| compound | symmetry | system | functional | result |
|---|---|---|---|---|
| LuZrMnB6 | Pmma | - | PBEsol+DMFT at 600 K with a fixed double counting, paramagnetic | DMFT gap in the paramagnetic phase 0.0 eV; correlation-induced mass enhancement calculated with DMFT 1.20; linear specific-heat coefficient γ (DMFT, per f.u.) 3.5 mJ/(mol K²); largest instantaneous local magnetic moment along one axis from DMFT 1.82 Bohr magnetons; largest dynamically screened local magnetic moment along a single axis in the paramagnetic phase (DMFT) 0.20 Bohr magnetons |
| Co6Ta6Si | R-3m | double counting: fixed, bands: r2scan, kelvin: 600 | r2SCAN+DMFT at 600 K with a fixed double counting, paramagnetic | DMFT gap in the paramagnetic phase 0.0 eV; correlation-induced mass enhancement calculated with DMFT 1.20 |
| CoMn3Ta2 | P63/mmc | double counting: fixed, bands: pbesol, kelvin: 600 | PBEsol+DMFT at 600 K with a fixed double counting, paramagnetic | DMFT gap in the paramagnetic phase 0.0 eV; correlation-induced mass enhancement calculated with DMFT 1.64; linear specific-heat coefficient γ (DMFT, per f.u.) 41.9 mJ/(mol K²); largest dynamically screened local magnetic moment along a single axis in the paramagnetic phase (DMFT) 0.78 Bohr magnetons; largest instantaneous local magnetic moment along one axis from DMFT 2.21 Bohr magnetons |
| LuCoC | P4/mmm | - | PBEsol+DMFT at 600 K with a fixed double counting, paramagnetic | DMFT gap in the paramagnetic phase 0.0 eV; correlation-induced mass enhancement calculated with DMFT 2.51; linear specific-heat coefficient γ (DMFT, per f.u.) 27.3 mJ/(mol K²); largest instantaneous local magnetic moment along one axis from DMFT 1.55 Bohr magnetons; largest dynamically screened local magnetic moment along a single axis in the paramagnetic phase (DMFT) 0.70 Bohr magnetons |
| SnIn2Pd2Co4Sc3 | Immm | double counting: fixed, bands: r2scan, kelvin: 600 | r2SCAN+DMFT at 600 K with a fixed double counting, paramagnetic | DMFT gap in the paramagnetic phase 0.0 eV; largest dynamically screened local magnetic moment along a single axis in the paramagnetic phase (DMFT) 0.56 Bohr magnetons; largest instantaneous local magnetic moment along one axis from DMFT 1.48 Bohr magnetons |
| Be5Ni4Co | R-3m | double counting: fixed, bands: r2scan, kelvin: 600 | r2SCAN+DMFT at 600 K with a fixed double counting, paramagnetic | DMFT gap in the paramagnetic phase 0.0 eV; correlation-induced mass enhancement calculated with DMFT 1.22; linear specific-heat coefficient γ (DMFT, per f.u.) 5.2 mJ/(mol K²); largest dynamically screened local magnetic moment along a single axis in the paramagnetic phase (DMFT) 0.06 Bohr magnetons; largest instantaneous local magnetic moment along one axis from DMFT 1.24 Bohr magnetons |
| HfTiFe3Ga | R3m | j: 0.41, double counting: fixed, bands: r2scan, kelvin: 600 | r2SCAN+DMFT at 600 K with J = 0.41 eV and a fixed double counting, paramagnetic | DMFT gap in the paramagnetic phase 0.0 eV; largest dynamically screened local magnetic moment along a single axis in the paramagnetic phase (DMFT) 0.59 Bohr magnetons; largest instantaneous local magnetic moment along one axis from DMFT 1.71 Bohr magnetons |
| Al2Be7CoFe2 | R-3m | double counting: fixed, bands: r2scan, kelvin: 600 | r2SCAN+DMFT at 600 K with a fixed double counting, paramagnetic | DMFT gap in the paramagnetic phase 0.0 eV; largest dynamically screened local magnetic moment along a single axis in the paramagnetic phase (DMFT) 0.68 Bohr magnetons; largest instantaneous local magnetic moment along one axis from DMFT 1.81 Bohr magnetons |